Simulation summary

crystal & space group & case & theory & remark & result \\
\hline
Li7 O6 Ta1 & R3, rhombohedral & Ni incorporated on the Li sublattice (NiLi) (site 3 of 3), 14.3% Ni substitution & DFT-LDA & - & total spin moment per cell 1 μB; maximum local spin moment 0.889 μB \\
C2 Ti3 W1 & Ima2, orthorhombic & neutral Ti on the W site (TiW), 24-atom cell, μi = μi(pure element) & PET-OMat-S (machine-learned potential) & - & defect formation enthalpy ΔHf -0.65 eV \\
modderite (CoAs) & - & Sn incorporated on the As sublattice (SnAs), 1 of 16 replaced & GGA-PBE & - & electronic density of states near the Fermi level (within about 0.4 eV) 0.569 states/eV per atom; total spin moment per cell 3.41 μB; maximum local spin moment 0.290 μB \\
orthorhombic FeS2 & - & Co incorporated on the Fe sublattice (CoFe), 1 of 8 replaced & AM05 & doubtful & total spin moment per cell 0.197 μB; maximum local spin moment 0.099 μB \\